compound	symmetry	case	functional	remark	result
CsTi12Mo6N21	P-31m	-	r2SCAN	-	modulus of rigidity (G) 67 GPa; elastic modulus (E) 174 GPa
Bi2Mg7Be16Te23	P1	-	HSEsol	-	calculated band gap with SOC 0.66 eV; calculated density 4.96 g/cm³; signed distance to the hull of all other phases (positive above) 106 meV per atom
Ba2Bi2O5	P21/c	-	r2SCAN	-	calculated density 7.56 g/cm³; signed distance to the hull of all other phases (positive above) -21 meV per atom; cohesive energy 4.63 eV atom⁻¹
orthorhombic DyCoSi (dysprosium cobalt silicide)	Pnma, #62	(101) surface	r2SCAN	-	surface formation energy 1.2 J m-2
hexagonal K2NaAs (potassium sodium arsenide)	P63/mmc, #194	-	HSE06	-	V/N 33 A^3/atom
HfPd4PtPb2	I4/mmm	-	r2SCAN	-	bulk modulus B 63 GPa
tetragonal CuAlPo2	I-42d, #122	-	r2SCAN+rVV10	-	ΔEf -0.1 eV atom⁻¹
rhombohedral Hf2Ta3CuC4N2	R-3m, #166	-	r2SCAN	-	ΔEf -0.8 eV atom⁻¹
orthorhombic TiMoCo2Si2 (titanium molybdenum cobalt silicide)	Pmn21, #31	-	HSE06	-	calculated energy gap 0.0 eV
Ga8Ti7WO28	P1	-	HSE06	the magnetic order is undecided	net magnetization 0.0 μ_B/atom
rhombohedral LuZn8Co15S32 (lutetium zinc cobalt sulfide)	R-3m, #166	-	HSEsol	-	V/N 16 A^3/atom
tetragonal AgZnSn2As4 (silver zinc tin arsenide)	I-4, #82	slab: large	RPBE	-	DFT (RPBE) adsorption energy for H* -0.54 eV; DFT (RPBE) adsorption energy for Cl* -0.82 eV; difference in energy of adsorption (H minus Cl) at the GGA-RPBE level 0.28 eV
MnIrGa2	I4/mmm	(213) surface	r2SCAN	-	work function 4.3 eV
InSn2S6	P-3m1	-	r2SCAN+rVV10	-	bulk modulus B 32 GPa
KTl3MnV2TeO12	P1	-	r2SCAN+rVV10	-	calculated density 5.96 g/cm³; signed distance to the hull of all other phases (positive above) 25 meV per atom; cohesive energy 4.75 eV atom⁻¹
monoclinic BiAs2P7(011) surface	P21/c, #14	-	r2SCAN	-	surface formation energy 0.0 J m-2
orthorhombic Ba5SiB2N6	Imm2, #44	-	r2SCAN+rVV10	-	net magnetization 0.0 μ_B/atom
hexagonal Ti5BSb3	P63/mcm, #193	-	PBEsol	-	V/N 16 A^3/atom
monoclinic FeTi4Sn3O16 (iron titanium tin oxide)	C2/m, #12	-	r2SCAN+U	-	V/N 11 A^3/atom
Ti2BN	Pmmm	-	revTPSS	-	ΔEf -1.4 eV atom⁻¹
tetragonal GaSbO4 (gallium antimonate)	I41md, #109	-	the study of doping limits (r2SCAN, against HSE06's band edges)	-	p-type Fermi level limit above Ev 1.69 eV; E_CBM − E_pin for n-type doping -0.72 eV
tetragonal CdBe4Te5 (cadmium beryllium telluride)	I-4, #82	interstitial H atom (H_i)	r2SCAN+rVV10, against HSE06's band edges	-	donor depth below Ec 1.94 eV; acceptor ionisation energy (EA − EV) 0.91 eV; depth ΔE of the deepest defect level from the closer of Ec and Ev 0.91 eV; formation energy of interstitial H⁺ with the Fermi level at the valence band maximum 1.27 eV
tetragonal BaCu2Si2 (barium copper silicide)	I4/mmm, #139	(103) surface	r2SCAN	-	surface formation energy 0.5 J m-2
hexagonal TiMoGe4 (titanium molybdenum germanide)	P6222, #180	-	r2SCAN	-	net magnetization 0.0 μ_B/atom